InGaPSb (11-20) (space group R3m, #160), 4.2 Å film
functional: PW91
EA: 3.53 eV

GeSiO4 (space group P21), (100) surface, 8.8 Å film
functional: PBE+D3(BJ)
EA: 4.19 eV

InAl2N2As (11-20) (space group P3m1, #156), 5.2 Å film
functional: DFT (LDA)
EA: 4.83 eV

NaLi5P2 (11-20) (space group P3m1, #156), 6.5 Å film
functional: DFT (PBEsol)
EA: 2.49 eV

MgZnTe2 (11-20) (space group P3m1, #156), 6.6 Å film
functional: HSE06@PBE
EA: 3.08 eV

4H-SnS2 (space group P63mc), sheet, 4 layers
functional: DFT (LDA)
remark: doubtful
EA: 5.90 eV
measured: SnS2 (P-3m1): electron affinity 4.16 eV (single crystal, 300 K, slight surface contamination, possible band bending, XPS and IPES)

CdZnCl4 (space group C2/m), sheet, 2 layers
functional: PBEsol+D3(BJ)
EA: 3.71 eV

GaAlTe2, Al_Ga^{0} center in a sheet, under -0.8% of biaxial strain in its plane, 36-atom cell
functional: DFT (PBEsol)
remark: doubtful
EA: 3.64 eV